DFT results

At the r2SCAN level, tetragonal MnNi₃ (#139) shows a density of states within about 0.2 eV of the Fermi level of 0.606 states/eV per atom, a spin polarisation near the Fermi level of -59.76 % and a largest spin moment on one atom of 3.604 μB. In the lab, MnNi3 (Cu3Au type, ordered, Pm-3m) shows an ordered moment of 3.18 μB (for Mn, 298 K, neutron diffraction).
At the rev-vdW-DF2 level, orthorhombic HNiS₂ (#31) (on the lattice of HRhS2) shows a density of states within about 0.2 eV of the Fermi level of 0.390 states/eV per atom.
At the LDA level, hexagonal Zr₂AlO (#194) (on the lattice of Ti2AlO) shows a density of states within about 0.2 eV of the Fermi level of 0.539 states/eV per atom.
At the r2SCAN level, Y2Cu2In (P4/mbm) (+1.6% uniaxial strain along [110]) shows a density of states within about 0.2 eV of the Fermi level of 0.741 states/eV per atom, an energy relative to the unstrained cell of 1.330 meV/atom and a uniaxial stress, positive in tension of 1.249 GPa.
According to LDA, tetragonal Ta₈Co (#139) (-3% biaxial strain in the (001) plane) has a density of states within about 0.2 eV of the Fermi level of 0.812 states/eV per atom.
According to PBEsol, tetragonal BaPtCdGa₂ (#119) (-2.25% uniaxial strain along [110], other dimensions held) has a density of states within about 0.2 eV of the Fermi level of 0.674 states/eV per atom, an energy relative to the unstrained cell of 3.163 meV/atom and a uniaxial stress, positive in tension of -2.011 GPa.
At the r2SCAN level, tetragonal HfAgSi₂ (#129) (on the lattice of HfCuSi2) shows a density of states within about 0.2 eV of the Fermi level of 0.329 states/eV per atom, a shear modulus (Hill average) of 101.0 GPa, a Young's modulus (Hill average) of 257.9 GPa, an elastic constant C11 of 311.6 GPa, an elastic constant C12 of 185.8 GPa and an elastic constant C13 of 126.7 GPa.
At the OFR2 level, tetragonal MnFe₂Ni (#123) (+1.6% biaxial strain in the (001) plane, other dimensions held) (remark: doubtful) shows a density of states within about 0.2 eV of the Fermi level of 0.880 states/eV per atom, a mean Fermi velocity of 3.438 10⁵ m/s, a spin polarisation near the Fermi level of 12.75 % and a largest spin moment on one atom of 2.234 μB.
According to vdW-DF3-opt1, CaLaGaSi (Amm2) has a density of states within about 0.2 eV of the Fermi level of 0.477 states/eV per atom and a mean Fermi velocity of 3.021 10⁵ m/s.
According to PBEsol, orthorhombic Zr₂As₂Te (#71) has a density of states within about 0.2 eV of the Fermi level of 0.222 states/eV per atom.
According to LDA, D019 Ti₃Sn (#194) (-0.75% uniaxial strain along [0001]) (remark: doubtful: the average over energy may be far from the value at the Fermi level itself, and can even change the other way) has a density of states within about 0.2 eV of the Fermi level of 1.122 states/eV per atom.
At the HSE06 level, HfW3C2N2 (R-3m) (on the lattice of HfTi3C2N2) shows a density of states within about 0.2 eV of the Fermi level of 0.425 states/eV per atom.
According to LDA, HfV2SiC4 (P3m1) (at 16 GPa) has a density of states within about 0.2 eV of the Fermi level of 0.624 states/eV per atom.
According to HSE06, monoclinic Co₃Ni₄Pt (#10) has a density of states within about 0.2 eV of the Fermi level of 0.297 states/eV per atom, a spin polarisation near the Fermi level of -28.63 % and a largest spin moment on one atom of 2.142 μB.
According to PBEsol+SOC, MgZrZn (P4/nmm) has a density of states within about 0.2 eV of the Fermi level of 0.575 states/eV per atom.
At the LDA level, tetragonal Au₅Zn₃ (#123) (at 20 GPa) shows a density of states within about 0.2 eV of the Fermi level of 0.226 states/eV per atom.
At the OFR2 level, Ti2V2C3 (C2/m) (-2.25% biaxial strain in the (001) plane) shows a density of states within about 0.2 eV of the Fermi level of 0.412 states/eV per atom.
According to HSE06, ZrTiSe2Te2 (P-3m1) has a density of states within about 0.2 eV of the Fermi level of 0.277 states/eV per atom.
According to HSE06, Ta6V2Pd (Immm) (+1.5% uniaxial strain along [010], other dimensions held) has a density of states within about 0.2 eV of the Fermi level of 0.658 states/eV per atom, an energy relative to the unstrained cell of 3.658 meV/atom and a uniaxial stress, positive in tension of 4.524 GPa.
According to PBEsol, tetragonal Y₂TaNbSn₂ (#115) has a density of states within about 0.2 eV of the Fermi level of 1.041 states/eV per atom.
According to PBEsol, trigonal TlPtAsO₆ (#149) has a density of states within about 0.2 eV of the Fermi level of 0.181 states/eV per atom.
According to HSE06, monoclinic PbMoSe₃Te (#6) has a density of states within about 0.2 eV of the Fermi level of 0.357 states/eV per atom.
According to PBEsol, orthorhombic Mg₂La₃Sn (#65) (-1.2% uniaxial strain along [010]) has a density of states within about 0.2 eV of the Fermi level of 0.962 states/eV per atom, an energy relative to the unstrained cell of 0.493 meV/atom and a uniaxial stress, positive in tension of -0.452 GPa.
According to r2SCAN, HfNbCoGe2 (C2/m) (-1% biaxial strain in the (001) plane) has a density of states within about 0.2 eV of the Fermi level of 0.438 states/eV per atom, an energy relative to the unstrained cell of 3.053 meV/atom and a mean in-plane stress, positive in tension of -3.147 GPa.